First-principles data

LaLuS2 (P4/mmm) was studied in MACE-MPA-0 (machine-learned potential), where its volume equals 22.8 Å³ per atom.

Within PET-OMAD-S+D3(BJ) (machine-learned potential), TiAuIn (F-43m, cubic) (biaxially strained by +1% in the (001) plane) is found to have a volume of 19.9 Å³ per atom.

AgSc2AsSe2 (I-4m2) was studied in optB88-vdW, where its volume equals 28.2 Å³ per atom.

Within rVV10, SnSTe (C2/m) (+0.8% biaxial strain in the (100) plane) is found to have a volume of 29.5 Å³ per atom.

NaLiCdTiO$_{4}$ (I-4, tetragonal) was studied in r²SCAN, where its volume equals 13.3 Å³ per atom.

Within EAM (force field), Pd$_{2}$Ag$_{3}$ (R-3m, rhombohedral) is found to have a volume of 16.0 Å³ per atom.

Ba4Bi2O (I4mm) was studied in optB88-vdW, where its volume equals 39.0 Å³ per atom.

InGaBSb$_{3}$ (Imm2, orthorhombic) was studied in LDA, where its volume equals 25.7 Å³ per atom.

W$_{2}$Zr$_{2}$S$_{7}$Se (P3m1, trigonal) was studied in GFN1-xTB (tight binding) (remark: doubtful: it relaxed to a cell whose proportions differ from the given one's by over 8%), where its volume equals 19.3 Å³ per atom.

Within LDA, InAl$_{2}$NAs$_{2}$ (Cm, monoclinic) (at p = 8 GPa) is found to have a volume of 17.4 Å³ per atom.

FePt2Ni (C2/m) was studied in HISS (remark: doubtful: it relaxed to a cell whose proportions differ from the given one's by over 8%), where its volume equals 14.1 Å³ per atom.

Within AM05, Sr$_{2}$CdSb$_{2}$ (Cmc2$_{1}$, orthorhombic) (+1% axial strain in the [001] direction) is found to have a volume of 33.2 Å³ per atom.

SrLaPSe (R3m, rhombohedral) (biaxially strained by +0.8% in the (0001) plane) was studied in GGA-PBEsol, where its volume equals 28.6 Å³ per atom.

Ga$_{2}$AlP$_{2}$As (Cm, monoclinic) was studied in r²SCAN, where its volume equals 21.1 Å³ per atom.

Within SOGGA, CsScTe2 (Ama2) is found to have a volume of 46.7 Å³ per atom.

Nb$_{3}$B$_{2}$ (P4/mbm, tetragonal) was studied in GGA-PBEsol, where its volume equals 12.4 Å³ per atom.

Within r2SCAN+rVV10, NiIn (P6$_{3}$/mmc, hexagonal) is found to have a volume of 17.1 Å³ per atom.

Within GGA-PBEsol, Ga$_{4}$TeS$_{3}$Se$_{2}$ (Cm, monoclinic) is found to have a volume of 26.5 Å³ per atom.

ZnCdCu4O6 (Pmm2) was studied in GGA-PBEsol, where its volume equals 10.9 Å³ per atom.

YScZnIn (F-43m, cubic) was studied in r²SCAN, where its volume equals 22.6 Å³ per atom.

Within r²SCAN, CuIn$_{3}$N$_{2}$S$_{2}$ (P-4m2, tetragonal) is found to have a volume of 18.2 Å³ per atom.

BaMgBiBr (R-3m, rhombohedral) was studied in r²SCAN, where its volume equals 36.0 Å³ per atom.

RhCu$_{5}$ (P2/m, monoclinic) was studied in HSE06, where its volume equals 12.3 Å³ per atom.

Ba2Ca2Au4As3P (Cm) (at 1 GPa) was studied in GAM, where its volume equals 25.5 Å³ per atom.